Computed values

Crystal & Theory & d(Ba-O), centre to ligand [Å] & IAO atomic charge at the Ba centre [e] & Bader charge of the central Ba atom [e] \\
\hline
gaseous Ba(OMe)2 & PBE0-D3(BJ) & 2.252 & 1.95 & 1.59 \\
gaseous Ba(OtBu)2 & PBE0-D3(BJ) & 2.252 & 1.95 & 1.58 \\